DFT results

[r2SCAN+rVV10] Sn2(OH)Cl2F3 in C2/m: magnetization M = 0.00 μB/atom
[DFT (r2SCAN)] K4Mg25 in I-43m: magnetization M = 0.00 μB/atom
[r2SCAN+rVV10] Cs5Ba4Ca10Sn5As4 in P4mm (remark: the magnetic order is undecided): magnetization M = 0.03 μB/atom
[DFT (r2SCAN)] Rb3Nb8O12 in I4/mmm: magnetization M = 0.00 μB/atom
[DFT (r2SCAN)] SrMgSi in P4/nmm: magnetization M = 0.00 μB/atom
[r2SCAN+rVV10] NaNb4W2Bi in P4/nmm: magnetization M = 0.00 μB/atom
[DFT (r2SCAN)] K2Ir3Ge3 in Cmcm: magnetization M = 0.00 μB/atom
[DFT (r2SCAN)] Pt2Bi3 in R-3: magnetization M = 0.00 μB/atom
[DFT (r2SCAN)] Zr8B5AsN4 in P63/mmc: magnetization M = 0.00 μB/atom
[DFT (r2SCAN)] LiBa2InTe3 in Cmce: magnetization M = 0.00 μB/atom
[DFT (r2SCAN)] GaAlSb2 in Pmm2: magnetization M = 0.00 μB/atom
[B3LYP] Pt7IrO15F in R3: magnetization M = 0.00 μB/atom
[DFT (r2SCAN)] CrTaO4 (chromium(III) tantalate) in P2/c: magnetization M = 0.00 μB/atom
[DFT (r2SCAN)] Y3Pt2Ga9 in Immm: magnetization M = 0.00 μB/atom
[DFT (r2SCAN)] Ti8TaW11N20 in Pm: magnetization M = 0.00 μB/atom
[r2SCAN+U] RhVO4 (rhodium orthovanadate) in I41md: magnetization M = 0.00 μB/atom
[r2SCAN+rVV10] Hf5Pt2Cu3In3Sn2 in Cm: magnetization M = 0.00 μB/atom
[r2SCAN+rVV10] TaSi38BC40 in Pmm2: magnetization M = 0.00 μB/atom
[r2SCAN+rVV10] Pd8Au7In3 in Amm2: magnetization M = 0.00 μB/atom
[DFT (r2SCAN)] Ni9Cu3Ge4P2 in P-62m: magnetization M = 0.00 μB/atom
[DFT (r2SCAN)] Ca2MnTiO6 in P21/c: magnetization M = 0.00 μB/atom
[DFT (r2SCAN)] SnGe2 in Imma: magnetization M = 0.00 μB/atom
[DFT (r2SCAN)] Y3V4O12 in P21 (remark: the magnetic order is undecided): magnetization M = 0.21 μB/atom
[hybrid DFT (HSE06)] PbTiSiO5 in C2/c: magnetization M = 0.00 μB/atom